## orthorhombic Mn$_{2}$CoPb$_{3}$ (#65), cell parameters taken from Mn$_{2}$CoSn$_{3}$
AM05 results
DOS within ~0.2 eV of E$_{F}$: 0.848 states/eV per atom
spin polarization near the Fermi level: -45.32 %
largest on-site spin moment: 2.217 μB

## tetragonal LaPd$_{6}$Sb (#123)
r2SCAN results
ρ$_{calc}$: 10.70 g/cm^3
avg. NN distance r$_{NN}$: 2.841 angstrom
a: 4.159 angstrom
c-axis lattice parameter: 8.069 angstrom
average Sb-site bond length (12 nearest neighbors): 2.852 angstrom

## monoclinic ZnCdSe$_{4}$ (#14), +2.25% [001]/[010] shear strain
CAM-B3LYP results
computed minimum vertical band gap: 4.619 eV

## CaCoGe (Pnma), at 6 GPa
HISS results
average volume per atom: 16.0 Å^3/atom